Calculated properties

Crystal, Space group, System, Functional, Remark, Result
Ti2Au2AlIn, P-4m2, -, DFT (PBEsol), doubtful, conduction-band effective mass 0.57 m₀
Au2Co2TeO6, C2/m, +3% biaxial strain in the (010) plane, DFT (PBEsol), -, average volume per atom 14.0 A^3/atom
In4SiO8, C2/m, -, r2SCAN meta-GGA, -, calculated Eg (direct) 1.925 eV
Hg6S5Se, P31m, -, PET-OMat-S (machine-learned potential), -, elastic constant C44 13.82 GPa; ν_VRH 0.350; longitudinal wave velocity of the polycrystalline aggregate 3.072 km s⁻¹; shear sound speed (polycrystalline) 1.475 km s⁻¹; ΘD (elastic) 163.3 K
CI4, I-42m, "under uniaxial strain of +1.6% in the [110] direction, other dimensions fixed", HSE06+D3, -, avg. NN distance rNN 2.151 angstrom; shortest I–neighbor distance in the first coordination shell 2.151 angstrom; largest I–ligand distance in the first coordination shell 2.152 angstrom
TiAg2Pt, P4/mmm, -, r2SCAN-L, -, calculated bandgap 0.00 eV
Ru3Al2Co7, P3m1, -, BEEF-vdW, -, average DOS within approximately ±0.4 eV of the Fermi level 1.071 states/eV per atom; spin polarization near the Fermi level -21.23 %; largest on-site spin moment 1.664 Bohr magnetons
Sc2O2Se, Immm, -, MS-PBEl, doubtful, conduction-band effective mass 1.68 m₀
Au5Sn, R32, +3% biaxial strain in the (0001) plane, r2SCAN meta-GGA, "doubtful: the k-mesh, or the interpolation on it, may be too coarse", average DOS within approximately ±0.2 eV of the Fermi level 0.321 states/eV per atom; elastic strain energy 12.56 meV atom⁻¹
C18H10Br2N2O4, P21/c, P = 0.5 GPa, r2SCAN+D3(BJ), doubtful: the cell's symmetry or starting geometry may have kept it from a lower structure, shortest O–neighbor distance in the first coordination shell 1.234 angstrom; largest O–ligand distance in the first coordination shell 1.255 angstrom
Ga3PAsSb, P3m1, "P3m1 configuration, 25% heteroatomic pairs", r2SCAN-L, doubtful: it includes the strain energy of another functional's geometry, relative energy vs. the P3m1 ordering with 33% heteroatomic pairs -0.107 meV atom⁻¹
C4H10N4O2, P-1, P = 2 GPa, r2SCAN+rVV10, -, conduction-band effective mass 1.56 m₀
ordered Ba1.5Sr0.5FeO3, C2, -, r2SCAN meta-GGA, -, average volume per atom 16.5 A^3/atom
YScTl2Se4, P1, -, SOGGA11, -, calculated bandgap 0.67 eV
In4Co, Ibam, -, HSE06 hybrid DFT, -, average DOS within approximately ±0.2 eV of the Fermi level 0.330 states/eV per atom
CaMnPH, P63mc, -, SevenNet-l3i5 (machine-learned potential), not the ground state, average volume per atom 15.9 A^3/atom
Zr4HfCrN6, C2/m, -, DFT (PBEsol), -, average volume per atom 12.5 A^3/atom
ordered Ge0.75Si0.25, P21/m, "+2% (001) biaxial strain, out-of-plane dimension fixed", HSE06 hybrid DFT, -, calculated Eg (direct) 0.410 eV
RbBrCl2, R-3m, (0001)-plane biaxial strain: -2%, DFT (PBEsol), -, average volume per atom 28.5 A^3/atom
YSc4GaN6, P2/m, -, SevenNet-l3i5 (machine-learned potential), -, B0 189 GPa
V3Si4C7, R3m, at 7.5 GPa, v2-sregTM, -, average DOS within approximately ±0.4 eV of the Fermi level 0.310 states/eV per atom
C8H2Cl4O4, C2/m, at 6 GPa, HSE06+D3, -, average volume per atom 11.6 A^3/atom
Y2Mn2Ga2C, C2/m, -, PBEsol+DMFT, -, maximum instantaneous local moment of a d shell 2.916 Bohr magnetons
AuAlSe2, R3m, -, SevenNet-0 (machine-learned potential), -, average volume per atom 26.7 A^3/atom
ordered Ge1.5Si0.5C, Cm, P = 2.5 GPa, HSE06 hybrid DFT, -, average DOS within approximately ±0.2 eV of the Fermi level 0.032 states/eV per atom
ZrSnS2Te2, P-3m1, -, BEEF-vdW, -, G_Hill 8.75 GPa; VRH Young's modulus 22.52 GPa; elastic constant C11 69.51 GPa; elastic constant C12 22.11 GPa; elastic constant C13 2.88 GPa; elastic constant C33 14.28 GPa
C10H6Cl2N2S2, P-1, P = 4 GPa, rVV10, -, calculated Eg (direct) 2.008 eV
ordered VReS1.5Te2.5, P3m1, -, HSE06 hybrid DFT, doubtful, magnetic moment 0.29 μB/atom
Pd4Ni, I4/mmm, -, MS0, -, average DOS within approximately ±0.2 eV of the Fermi level 0.939 states/eV per atom; spin polarization near the Fermi level -48.94 %; largest on-site spin moment 1.182 Bohr magnetons
La3Li2Ga2, C2/m, -, HSE06 hybrid DFT, -, calculated bandgap 0.00 eV
BeCd3S4, I-42m, -, PBEsol0, -, calculated Eg (direct) 3.241 eV
β-tetrathiafulvalene (C6H4S4), -, -, DFT-LDA, -, hole effective mass mh* harmonically averaged over directions 2.592 m₀